Simulation summary

Crystal & Space group & Method & Magnetic moment [μB per atom] \\
\hline
GaAl₄As₅ & Cc & r2SCAN+rVV10 & 0.00 \\